First-principles data

With r2SCAN+D3(BJ), we obtain for rhombohedral BSe in R-3m, rhombohedral (using the BS cell parameters) a mean distance to the nearest neighbour of 1.834 Å and a mean distance from the Se site to its 3 nearest neighbours of 2.001 Å.

With r2SCAN, we obtain for Hf3CO2 in I4/mmm a mean distance to the nearest neighbour of 2.221 Å and a lattice constant a of 3.234 Å.